Task: estimate the DFT-r2SCAN result for BaPd2Se3 (space group P212121).
Answer: formation enthalpy -1.01 eV per atom